DFT results

| formula | space group | system | method | remark | ²⁹Si Fermi contact term [MHz] | ²⁹Si anisotropic hyperfine parameter b (with A∥ = a + 2b) [MHz] |
|---|---|---|---|---|---|---|
| elemental silicon | - | interstitial zinc atom (Znᵢ), charge +1, spin 1/2, about Td symmetry, nucleus: Si with 4 Si at 2.36 to 2.42 Å and 1 Zn at 2.76 Å, 2.76 Å from the atom with the most spin, mean of 6 alike | DD-PBE0 on HSE06 geometries | probably depends on the cell's size; the isotropic part lacks core polarization | -25.5 | -0.57 |
| 4H-carborundum | P6₃mc, No. 186 | carbon vacancy defect (v_C), 4H polytype, charge +1, spin 1/2, on the quasi-cubic site of C, about Cs symmetry, nucleus: Si with 3 C at 1.86 to 1.91 Å, 3.04 Å from the atom with the most spin | r²SCAN on HSE06 geometries | the isotropic part lacks core polarization | -112 | -13.8 |
| beta-trisilicon tetranitride | - | carbon-hydrogen pair (C_Si–Hᵢ), charge 0, spin 1/2, about Cs symmetry, nucleus: Si with 4 N at 1.73 Å, 4.87 Å from the atom with the most spin, mean of 2 alike | HSE06 | this charge is never the stable one; the isotropic part lacks core polarization | -3.13 | -0.27 |
| α-quartz SiO2 | P3221 | C on O's site next to Ga on Si's site, charge 0, spin 1/2, about C1 symmetry, nucleus: Si with 3 O at 1.61 to 1.62 Å and 1 C at 1.83 Å, 1.83 Å from the atom with the most spin | r²SCAN on HSE06 geometries | the isotropic part lacks core polarization | 51.7 | -3.43 |